* decomposition of adsorbed SiCl2CH2CHCH2 to adsorbed CH2CHCH2 and adsorbed SiCl2 on Co/Si-terminated CoSi(100): harmonic transition-state theory on r²SCAN+rVV10//rev-vdW-DF2 (remark: the same calculation in rev-vdW-DF2 missed its lab check on barriers; the slab's lower magnetic state isn't used) lg(k_fwd/s⁻¹) at 200 °C 4.2, lg(k_fwd/s⁻¹) at 300 °C 5.7, lg(k_fwd/s⁻¹) at 400 °C 6.7, log₁₀(k_−1/s⁻¹), reverse step, per site with θ = 1 for each reacting adsorbate, T = 300 °C 7.5
* H atom transfer from adsorbed RuHCl3 to the Al-terminated RuAl(100) surface, leaving RuCl3*: harmonic transition-state theory on RPBE//rev-vdW-DF2 lg(k_fwd/s⁻¹) at 200 °C 0.5, lg(k_fwd/s⁻¹) at 300 °C 2.8, lg(k_fwd/s⁻¹) at 400 °C 4.5